DFT results

crystal & space group & theory & remark & calculated band gap [eV] & experiment \\
\hline
rock-salt TaC & Fm-3m & r2SCAN+rVV10 & - & 0.00 & - \\
PdTe2Cl6 & P-1 & HSE06 & - & 2.02 & - \\
In2Se3 & Cmc2_1 & r2SCAN+rVV10 & - & 0.74 & In2Se3 (α): band gap 1.2 eV \\
Hf2SnN MAX phase & P63/mmc & r2SCAN & - & 0.00 & - \\
AuCsSi2Br6 & Pa-3 & r2SCAN & - & 3.18 & - \\
NbHfGaO6 & I-4 & r2SCAN & - & 2.81 & - \\
Cd2CuSe2I & P3m1 & HSE06 & - & 1.37 & - \\
In2AgNaSe4 & P2/c & HSE06 & - & 0.85 & - \\
ordered WSe1.5S0.5 & P3m1 & HSE06 & - & 1.42 & - \\
ZrMgLa2S6 & P2_1/c & r2SCAN+rVV10 & - & 1.94 & - \\
pyrochlore Ta2Pb2O7 & - & HSE06 & - & 2.61 & - \\
Bi3Pt2PdIr6Hf6Sc3Sb6 & P3m1 & r2SCAN & without spin-orbit coupling & 0.06 & - \\
CdBi2Se4 & R-3m & r2SCAN+D4 & - & 0.82 & - \\
Ag(C3H4N2)2(BF4) & P-1 & HSE06 & - & 4.83 & - \\
MgGe4Se2 & R-3m & HSE06+D3 & - & 0.87 & - \\
AlZnAuLi3As3 & C222_1 & HSE06 & - & 1.06 & - \\
Cs2InBi & I41cd & HSE06 & - & 0.84 & - \\
ScTeI & Pmmn & HSE06 & - & 1.32 & - \\
AgGaSnSiP4 & Pc & HSE06 & - & 1.47 & - \\
InSBr & Pbca & HSE06 & - & 3.24 & - \\
wurtzite AlSb & - & HSE06 & - & 1.62 & AlSb (F-43m): band gap 1.63 eV (300 K, bulk) \\
MgRb2H4 & I4/mmm & HSE06 & - & 4.28 & - \\
Zn2Pr3Ca & P4/mmm & r2SCAN & 4f levels left out & 0.00 & - \\
VCs4Se4 & P-43n & HSE06 & - & 1.94 & - \\